DFT results

[DFT (r2SCAN)] La₂Ni₂Ge (C2/c, #15): elastic constant (C46) = 1.6 GPa
[DFT (r2SCAN)] Ti₂C (Pnma, #62): elastic constant (C11) = 271 GPa, elastic constant (C12) = 86.5 GPa, elastic constant (C13) = 131 GPa, elastic constant (C22) = 371 GPa, elastic constant (C23) = 91.3 GPa, elastic constant (C33) = 252 GPa